First-principles data

- Ge1 O2 in Fm$\bar{3}$m, cubic: SevenNet-l3i5 (machine-learned potential) E − E(C2/m) 572.4 meV atom⁻¹
- wurtzite InSb in P63mc: RPA@r²SCAN E − E(C2/m) -269.2 meV atom⁻¹
- monoclinic NaSbS$_2$ in C2/c, monoclinic, input structure in space group P$\bar{1}$: r²SCAN+D3(BJ) (remark: doubtful: it includes the strain energy of another functional's geometry) E − E(C2/m) -22.83 meV atom⁻¹
- YZnIn in P-62m: AM05 (remark: doubtful: it includes the strain energy of another functional's geometry) E − E(C2/m) 40.39 meV atom⁻¹
- LuGaO3 in P63/mmc: r²SCAN E − E(C2/m) -126.5 meV atom⁻¹
- O2 Sc1 in Fm$\bar{3}$m, cubic: RPA@r²SCAN E − E(C2/m) 397.8 meV atom⁻¹
- AsSb in P63mc: LDA (remark: doubtful: it includes the strain energy of another functional's geometry) E − E(C2/m) 193.0 meV atom⁻¹
- SbS2 in C2/m, started as C2: rev-vdW-DF2 E − E(C2/m) 0.71 meV atom⁻¹
- O3 Sc2 in R$\bar{3}$c, rhombohedral: GGA-PBEsol E − E(C2/m) -41.39 meV atom⁻¹
- C in Cmcm, orthorhombic: GGA-PBEsol E − E(C2/m) 76.51 meV atom⁻¹
- alpha-O, input structure in space group C2/c: RPA@r²SCAN (remark: doubtful: it includes the strain energy of another functional's geometry) E − E(C2/m) -0.04 meV atom⁻¹
- Si2 Sn1 in P6/mmm, hexagonal: PET-OMat-S (machine-learned potential) (remark: doubtful: it relaxed to a cell whose proportions differ from the given one's by over 8%) E − E(C2/m) 75.56 meV atom⁻¹
- As1 Pb1 in P$\bar{3}$m1, trigonal: r²SCAN (remark: doubtful: it includes the strain energy of another functional's geometry) E − E(C2/m) 145.6 meV atom⁻¹
- Cs3 F6 Rh1 in Fm$\bar{3}$m, cubic: TM (remark: doubtful: it includes the strain energy of another functional's geometry) E − E(C2/m) 3.40 meV atom⁻¹
- stishovite (SiO$_2$) in P4$_2$/mnm, tetragonal: MACE-MPA-0 (machine-learned potential) E − E(C2/m) -28.58 meV atom⁻¹
- Ba1 In1 Zn1 in P$\bar{6}$m2, hexagonal: MS-PBEl (remark: doubtful: it includes the strain energy of another functional's geometry) E − E(C2/m) 22.28 meV atom⁻¹